BaAg2S2 (P-3m1, #164) by r2SCAN -> ρ_calc 5.75 g/cc, energy relative to competing phases 26 meV atom⁻¹, energy of cohesion 3.79 eV atom⁻¹
BaTe2O6 (Cmcm, #63) by G0W0 from r2SCAN -> calculated QP gap at the G0W0 level 4.10 eV
Sc5Sn3 (P63/mcm) by r2SCAN -> formation energy from the elements -0.75 eV atom⁻¹
AgMg2GaS4 (I-42m), (102) surface by r2SCAN -> E_vac − E_VBM 5.87 eV